Within DFT-HSE06, an O vacancy near the interface of monoclinic HfO2(001) on amorphous SiO2 (1.5 Å into monoclinic HfO2 from interface 1, site bonded to 3 Hf) (remark: one site in one model; one charge is only metastable; this method missed its lab check) is found to have a vertical -2→-1 transition level above the VBM of monoclinic HfO2 of 4.91 eV, a Franck-Condon shift in the final state of the -2 → -1 charge transition of 0.98 eV and a ΔQ between the relaxed geometries of charge states -1 and -2 of 6.2 amu^½ Å.